Pd2In (Pnma, no. 62); r2SCAN+SOC + Boltzmann transport (remark: the same calculation in r2SCAN missed its lab check); electron mean free path λ along a at 295 K, from the ρλ product and the phonon-limited resistivity 9.23 nm; phonon-limited electron mean free path at 295 K along the b axis, calculated as ρλ divided by the phonon-limited resistivity 10.8 nm; EMFP at 295 K, ∥ c (ρλ product / phonon-limited resistivity) 13.5 nm; current-weighted electron MFP along a at 295 K 11.0 nm; current-weighted electron mean free path along the b axis at 295 K 12.3 nm; current-weighted electron MFP along c at 295 K 15.5 nm